DFT results

When K<sub>4</sub>OF<sub>2</sub> (Pbam) is calculated with r²SCAN, the K–O nearest-neighbor distance is 2.54 Å and the K–F nearest-neighbor distance is 2.71 Å.

When Tm2Te5O13 (P-1) is calculated with r2SCAN+rVV10, the Te–O nearest-neighbor distance is 1.86 Å and the Tm–O nearest-neighbor distance is 2.16 Å.